Calculated properties

When a monoclinic In₂GaPAs₂(010) slab (space group Cm) (8.3-Å-thick slab) is calculated with GGA-PBEsol, the electron affinity is 3.9 eV.
When the (100) surface of KLaC2O6 (space group Pmn21) (7.7 Å film) is calculated with PBE+D3(BJ), the electron affinity is 2.4 eV.